Simulation summary

formula, symmetry, system, method, remark, electron effective mass m* [m0]
GeSiN2O, Cc, "biaxial ε∥ = +1%, (100) plane", DFT-LDA, -, 0.47
RbCaBr3, Pm-3m, -, WC, -, 0.35
InGe2SbS5, -, atomically thin sheet, DFT (PBEsol), -, 0.22
GeO2, P6222, on the lattice of TiO2, r2SCAN+D3(BJ), -, 0.30
SnWO5, I4mm, -, DFT (PBEsol), -, 0.87
In2AlGaO6, Cm, -, DFT (PBE), -, 0.25
Li2PbMgP2O8, P-3, "+1.6% strain along the [11-20] axis, no transverse cell relaxation", DFT (PBE), doubtful, 0.72
MgAl2HfO6, Imm2, -, DFT (PBE), doubtful, 0.86
Pb2HfTiO6, P4/mmm, -, DFT (PBE), doubtful, 0.78
YInAlN3, C2/m, -, DFT (PBEsol), -, 0.17
WMoSTe3, P3m1, -1% axial strain in the [11-20] direction, rev-vdW-DF2, doubtful, 0.51
NaLi3C2O6, C2/m, at a pressure of 12 GPa, DFT (PBE), -, 1.78